Simulation summary

r2SCAN+rVV10 gives a free-standing (-111) slab of monoclinic (P21/c) ZrO2 with 6 cation layers (clean surfaces, 2 Sc substituting for Zr and 1 O vacancy per 44 Å² cell, dopants in the surface cation layer) (remark: not checked against measurements) an average effective coordination number of Sc of 5.3, an average bond length around scandium of 2.111 Å, a mean Sc Bader charge of 2.09 e, a Sc–Sc NN distance of 3.26 Å, a separation of the closest Sc–V_O pair of 2.27 Å and a mean Δ(bond vector) far from dopants of 0.01 Å.

r2SCAN+rVV10 predicts that a 6-cation-layer (0001) free-standing slab of La2O3 in the hexagonal P-3m1 phase (indices on the 3.9×3.9×6.1 Å cell, (2×2) cell, no passivation, 1 substitutional Sc on La per 53 Å² supercell, dopants at mid-slab) (remark: not checked against measurements) has an average effective coordination number of Sc of 4.0, an average bond length around scandium of 2.042 Å, a mean Sc Bader charge of 2.03 e and a mean Δ(bond vector) far from dopants of 0.04 Å.